{"formula": "MoTaCN", "sg": "#164", "case": "neutral O in an interstitial position (Oᵢ), supercell size: 32 atoms", "xc": "DFT-r2SCAN", "density of states within about 0.4 eV of the Fermi level [states/eV per atom]": 0.336}
{"formula": "SnGe₁₁", "sg": "#146", "xc": "DFT-PBEsol", "density of states within about 0.4 eV of the Fermi level [states/eV per atom]": 0.083}
{"formula": "AgZr₅", "sg": "#123", "case": "neutral H in an interstitial position (Hᵢ), supercell size: 24 atoms", "xc": "DFT-r2SCAN", "density of states within about 0.4 eV of the Fermi level [states/eV per atom]": 0.988}
{"formula": "In₅RhSc", "sg": "#123", "case": "neutral In antisite on the Sc site (InSc), supercell size: 28 atoms", "xc": "r2SCAN+D3(BJ)", "density of states within about 0.4 eV of the Fermi level [states/eV per atom]": 0.356}
{"formula": "RhRuSr₂Si₂", "sg": "#115", "xc": "DFT-PBEsol", "density of states within about 0.4 eV of the Fermi level [states/eV per atom]": 0.527, "shear modulus (Hill average) [GPa]": 31.14, "Young's modulus (Hill average) [GPa]": 72.42, "elastic constant C11 [GPa]": 161.8, "elastic constant C12 [GPa]": 52.82, "elastic constant C13 [GPa]": 21.34}
{"formula": "Zn₁₁Ca", "sg": "#141", "case": "Zn-site Mg (MgZn) (site 1 of 3), 1 out of 22", "xc": "DFT-HSE06", "density of states within about 0.4 eV of the Fermi level [states/eV per atom]": 0.180}
{"formula": "Mo₈P₅", "sg": "#6", "xc": "DFT-PBEsol", "density of states within about 0.4 eV of the Fermi level [states/eV per atom]": 0.556}
{"formula": "Sn₈Cu₅Au₃", "sg": "#164", "case": "neutral Cu antisite on the Au site (CuAu) (site 1 of 2), supercell size: 48 atoms", "xc": "SG4", "density of states within about 0.4 eV of the Fermi level [states/eV per atom]": 0.350}